Relaxed structures from a DFT study of an adatom of Pt on free-standing monolayer PdSe2 (pentagonal)

They can include metastable forms and reference structures, such as a clean host or a free molecule. Learned potentials proposed many of the starting structures, and made any amorphous part.

A slab (Pd24PtSe48, charge -1, net moment 1 μB), relaxed in rev-vdW-DF2:
73
Lattice="17.0348 11.7633 0 -17.0348 11.7633 0 0 0 18" pbc="T T F"
Se -1.748 1.668 7.104
Se -3.053 4.506 7.679
Se -1.289 7.381 7.901
Se -2.89 10.316 8.118
Se -6.994 7.341 8.182
Se 2.839 10.219 8.216
Se 10.125 13.158 8.234
Pd -0.827 3.735 8.319
Se 2.772 4.248 8.271
Se 4.418 7.252 8.254
Se -8.588 10.247 8.345
Se 8.542 10.215 8.326
Se -6.953 13.214 8.319
Se -1.227 13.225 8.287
Se 4.446 13.171 8.344
Se -8.534 16.119 8.349
Se 8.438 16.119 8.252
Se 10.137 7.322 8.39
Se -12.685 13.096 8.427
Se -2.79 16.184 8.44
Se 2.834 16.097 8.481
Se 14.527 10.303 8.613
Se 4.427 19.024 8.606
Pd -3.506 6.671 8.704
Se -1.114 19.118 8.697
Pd -0.664 9.548 8.831
Se -14.239 10.082 8.77
Pd 2.144 6.529 8.871
Pd 13.631 12.554 8.859
Pd 10.711 15.443 8.868
Pd 5.04 9.498 9.034
Pd -6.321 9.561 8.978
Pd -3.466 12.513 9.009
Pt -0.59 0.987 9.056
Pd 4.984 3.6 9.117
Pd -9.14 6.584 9.11
Pd 7.886 6.588 9.101
Pd 10.79 9.576 9.105
Pd 2.215 12.43 9.067
Pd -9.161 12.483 9.133
Pd 7.915 12.452 9.063
Pd -6.301 15.439 9.116
Pd -0.601 15.396 9.217
Pd 5.073 15.378 9.188
Pd -3.405 18.403 9.244
Se -4.018 3.092 9.407
Se -0.148 5.828 9.368
Pd -11.948 9.487 9.353
Pd -14.817 12.363 9.388
Pd 2.244 18.269 9.438
Se 1.129 2.786 9.623
Se -5.662 5.917 9.602
Se 1.516 8.763 9.631
Se -4.066 8.86 9.645
Se 5.628 5.861 9.808
Se 7.26 8.821 9.844
Se -0.033 11.719 9.755
Se 5.686 11.727 9.829
Se -5.681 11.777 9.783
Se 11.448 11.848 9.791
Pd -0.457 21.245 9.776
Se -9.795 14.72 9.878
Se -4.078 14.719 9.876
Se 7.329 14.683 9.854
Se -5.663 17.674 9.907
Se -4.044 20.66 9.948
Se -9.674 8.815 9.968
Se -11.36 11.778 9.981
Se 1.615 14.622 9.953
Se 5.742 17.585 10.025
Se 0.008 17.56 10.165
Se 1.748 20.433 10.441
Se -16.699 11.533 10.896

A slab (Pd24PtSe48, charge -2), relaxed in rev-vdW-DF2:
73
Lattice="17.0348 11.7633 0 -17.0348 11.7633 0 0 0 18" pbc="T T F"
Se -2.721 4.428 7.227
Se -1.194 1.46 7.331
Se 2.983 4.393 7.441
Se -1.213 7.374 7.433
Se -12.495 13.152 7.555
Se 4.587 7.353 7.692
Se -14.204 10.199 7.712
Se -2.871 10.283 7.705
Se 2.902 10.307 7.742
Se -8.483 10.188 7.823
Se -6.88 7.17 7.939
Se -6.865 13.178 7.901
Se -1.258 13.263 7.887
Se 4.434 19.016 7.897
Pd -0.436 3.747 7.961
Se 4.496 13.191 8.026
Se 2.834 16.141 7.966
Se -8.45 16.152 8.001
Se -2.899 16.196 8.15
Pd 2.304 6.627 8.225
Se 8.588 15.987 8.23
Pd -3.357 6.561 8.296
Pd -14.754 12.498 8.299
Se -1.421 19.198 8.312
Pd 5.114 3.632 8.383
Se 10.162 7.32 8.365
Pd -0.618 9.559 8.358
Pd -11.976 9.518 8.53
Se 8.553 10.234 8.525
Pd -6.264 9.463 8.583
Pd -9.106 12.441 8.566
Pd -3.452 12.469 8.641
Pd 2.217 12.496 8.608
Pt -2.893 2.472 8.695
Pd 5.034 9.534 8.705
Pd 2.191 18.394 8.697
Pd -9.105 6.536 8.769
Se 13.981 10.473 8.823
Pd -6.284 15.371 8.846
Pd 5.037 15.429 8.819
Pd -0.642 15.463 8.761
Se 1.673 3.013 8.93
Se 0.058 5.92 8.88
Pd 7.879 6.565 8.864
Se 10.174 12.983 8.948
Pd -0.709 21.437 8.929
Se 0.003 0.256 9.119
Se 1.593 8.795 9.096
Se -3.998 8.759 9.22
Se -11.379 11.781 9.208
Pd 7.811 12.439 9.248
Pd -3.534 18.344 9.175
Se 5.585 5.838 9.302
Se -0.009 11.743 9.296
Pd 10.713 15.32 9.292
Se -5.444 5.853 9.414
Se -9.759 8.826 9.358
Se -5.656 11.688 9.379
Se -9.785 14.658 9.354
Se 1.601 20.688 9.362
Pd 10.641 9.431 9.511
Se 1.588 14.705 9.455
Se 5.665 17.685 9.511
Se -4.062 14.638 9.59
Se 0.014 17.689 9.572
Se 7.114 8.73 9.74
Se 5.503 11.736 9.678
Se 7.195 14.744 9.776
Se -5.755 17.538 9.847
Pd 13.148 12.315 10.152
Se -4.114 20.487 10.189
Se 12.742 14.717 10.554
Se 10.944 11.503 10.773
